Calculated properties

Formula & System & Method & Remark & Vibration frequency of the softest of the three sulfur modes in a static host [1/cm] & Second-highest of the three vibrational frequencies of S in the frozen host [1/cm] & Highest of the three S vibrational frequencies with host atoms fixed [1/cm] \\
\hline
added sulfur atom in amorphous Ti$_{35}$Si$_{22}$N$_{43}$ & single cell, lowest-energy site, Ti neighbors at 2.43, 2.55, 2.58 and 2.61 Å & r²SCAN & a learned potential made the glass & 206 & 254 & 286 \\